Crystal  Space group  Case  Theory  Remark  Result
monoclinic Ga2S2Te  Cc  under uniaxial strain of +3% in the [100] direction, other dimensions fixed  GW (G₀W₀@PBEsol)  -  calculated smallest direct gap 2.755 eV
monoclinic SrS2 (strontium sulfide)  C2/c  -  PBEsol+D3  -  calculated smallest direct gap 1.082 eV
La4Mg3Ga  R-3m  -1.5% uniaxial strain along [1-100]  HSEsol  -  DOS within ~0.2 eV of E_F 0.836 states/eV per atom; strain energy per atom 1.379 meV per atom; axial stress under uniaxial loading (tensile positive) -1.012 GPa
WMoRu2  P4/mmm  -  RPA@r2SCAN  doubtful: it includes the strain energy of another functional's geometry  E_form 0.09 eV atom⁻¹
tetragonal Co4PtAl5 intermetallic  P4/mmm  +1.12% [110]/[001] shear strain  HSE06  -  DOS within ~0.2 eV of E_F 0.130 states/eV per atom; strain energy per atom 0.553 meV per atom; shearing stress 1.365 GPa
tetragonal CdZn3Se4 (cadmium zinc selenide)  P-4m2  -  LDA  without LO-TO splitting  highest phonon wavenumber at q = 0 (without LO–TO splitting) 237 1/cm
rhombohedral CdGa4P4S  R3m  -  PET-MAD-S 1.6 (machine-learned potential)  -  mean atomic volume 21.1 A^3/atom
rhombohedral Cd3S2Te  R3m  -  PBEsol  without LO-TO splitting  highest phonon wavenumber at q = 0 (without LO–TO splitting) 285 1/cm
trigonal InAl2NAs2  P3m1  -  SCAN  doubtful: it includes the strain energy of another functional's geometry  E_form -0.44 eV atom⁻¹
orthorhombic WMo3Te8 (tungsten molybdenum telluride)  Imm2  (010) plane strained biaxially by +3%  r2SCAN+rVV10  -  unit cell dimension a 3.648 angstrom; b-axis length 27.94 angstrom; unit cell dimension c 6.319 angstrom; density 7.697 g/cc; average distance from each atom to its closest neighbor 2.742 angstrom; minimum first-shell coordination distance d_min of Mo 2.743 angstrom
tetragonal AlTe (aluminum telluride)  I4/mcm  -  r2SCAN  -  mean atomic volume 28.8 A^3/atom
rhombohedral Sr2LaTaO6 (strontium lanthanum tantalum oxide)  R-3  at the lattice parameters of Ba2LaTaO6  HSE06  -  average distance from each atom to its closest neighbor 2.170 angstrom; avg. NN distance at the Sr site (3 neighbors) 2.562 angstrom
tetragonal MgCdGe2P4  I-4  -  PET-OMat-S+D3(BJ) (machine-learned potential)  -  E_form -0.19 eV atom⁻¹
rhombohedral Sr2STe  R3m  at the lattice parameters of Ba2STe  HSE06  -  calculated smallest direct gap 2.438 eV
trigonal Ti3CN2  P-3m1  -  r2SCAN  -  DOS within ~0.2 eV of E_F 0.374 states/eV per atom; free-carrier plasma energy averaged over all directions 6.561 eV; free-carrier plasma energy in the ab plane 6.571 eV; Drude ħω_p (c-axis component) 6.541 eV; direction-averaged ρλ 7.788 10⁻¹⁶ Ω m²; product of resistivity and electron mean free path in the ab plane 7.780 10⁻¹⁶ Ω m²
tetragonal Au2ZnSiS4  I-42m  -  WC  -  mean atomic volume 20.2 A^3/atom
cubic MnNi7 intermetallic  Fm-3m  -  HSE06  doubtful: the cells may be in different spin or electronic states, so their differences needn't come from the stated change  magnetization M 1.18 μ_B/atom
InGa3As4  Pmm2  -  HSE06  doubtful: it includes the strain energy of another functional's geometry  E_form -0.43 eV atom⁻¹
cubic LuCu4Au intermetallic  F-43m  -  PBEsol  -  E_form -0.35 eV atom⁻¹
MgCd2HgTe4  P2/m  -  HSE06  -  calculated bandgap 0.00 eV
hexagonal PdWP2 (palladium tungsten phosphide)  P63/mmc  -  LDA  -  E_form -0.47 eV atom⁻¹
monoclinic SnPtS3Te  Cm  -  rVV10  doubtful: it relaxed to a cell whose proportions differ from the given one's by over 8%  mean atomic volume 23.2 A^3/atom
Sr2GeO4  P21/m  at 4 GPa  r2SCAN  -  frequency of the lowest Γ-point optical mode (negative values denote imaginary frequencies) 19.22 1/cm; mean clamped-ion dielectric constant 3.157; direction-averaged n(0) 1.777
KIn2TaSe4  I-42m  -  DD-r2SCANH  -  calculated bandgap 2.69 eV